* monoclinic Pt4Rh3Cr2 [C2/m, no. 12]: SevenNet-0 (machine-learned potential) (remark: not the ground state) lowest optical phonon at the zone centre (negative if imaginary) 47.66 cm⁻¹
* monoclinic Ga3BN2As2 [Cm, no. 8], neutral Ga vacancy (VGa) (site 2 of 3), 32-atom cell, from the pure elements: DFT-r2SCAN formation energy 2.6 eV
* Al3Fe4, thin (001)-oriented layer, about 10 Å thick ({100} on the underlying cubic axes): WC density of states within about 0.2 eV of the Fermi level 0.737 states/eV per atom, spin polarisation near the Fermi level -25.25 %, largest spin moment on one atom 2.022 μB
* orthorhombic RhIrLa2Mg4 (010) [Amm2, no. 38], 4.1 Å film: DFT-HSE06 work function 3.0 eV
* orthorhombic Pd6Sc3Lu2Y [Immm, no. 71]: r2SCAN+D3(BJ)-ATM formation energy -0.9 eV/atom
* SrAgCrTe3 [P21/m], (001) surface, 9.4 Å film: PBEsol+U net magnetic moment 0.5 μB/atom
* IrSn2 [Fm-3m], Mg substituting for Sn, 1 in 16: DFT-HSE06 density of states within about 0.4 eV of the Fermi level 0.386 states/eV per atom
* tetragonal GaMn2Ge (100) [I4mm, no. 107], 8.1 Å film: DFT-PBEsol (remark: doubtful) net magnetic moment 0.4 μB/atom
* monoclinic TaVO4 [P2/c, no. 13]: DFT-r2SCAN largest spin moment on one atom 1.635 μB
* Al21Si2P10As9 [P3], far pair: r2SCAN-L (remark: doubtful: it includes the strain energy of another functional's geometry) interaction energy of the pair (negative for attraction) -0.066 eV
* cubic MnV3 (110) [Fm-3m, no. 225], 6.1 Å film: DFT-PBEsol surface energy 3.1 J/m2
* orthorhombic Al4AgAu3La2 [C222, no. 21], Pb replacing Al (PbAl) (site 2 of 3), 1 in 12: PET-OMat-S (machine-learned potential) substitution energy 1.1 eV
* monoclinic AlKS2 (001) [C2/c, no. 15], 7.6 Å film: DFT-HSE06 electron affinity 2.2 eV
* tetragonal NiPdPt3Fe5 (110) [P4mm, no. 99], 5.6 Å film: DFT-PBEsol surface energy 2.4 J/m2
* LaZnSi [F222]: DFT-PBEsol bulk modulus 83 GPa
* orthorhombic InLuO3 [Pnma, no. 62], Al replacing In (AlIn), 1 in 8: DFT-r2SCAN lattice constant a 5.688 Å, lattice constant b 8.049 Å, lattice constant c 5.360 Å, mean distance from the doped site to its 6 nearest neighbours 1.971 Å, change in volume per atom -2.669 %